formula  symmetry  system  functional  remark  result
tetragonal tungsten silicide (WSi2)  I4/mmm, no. 139  interstitial chlorine atom (Cl_i), most stable position, Cl coordination: 2 W + 6 Si, Cl precursor: HCl, by-product: H2  PBEsol on rescaled r2SCAN geometries  not checked against measurements  energy of solution ΔE_sol (ZPE not included) 9.05 eV; solution energy including r2SCAN zero-point energy 9.07 eV
α-aluminium oxide  R-3c, no. 167  substitutional magnesium impurity at the aluminum site adjacent to a substitutional fluorine impurity at the oxygen site (MgAl–FO), charge +1, spin 1/2, about C1 symmetry, nucleus: Al with 6 O at 1.85 to 1.95 Å, 1.94 Å from the atom with the most spin  DD-PBE0 on HSE06 geometries  HSE06, which gave the structure, may spread the hole too far; the isotropic part lacks core polarization  isotropic hyperfine parameter a for ²⁷Al -15.4 MHz; b(²⁷Al) = (A∥ − A_iso)/2 1.05 MHz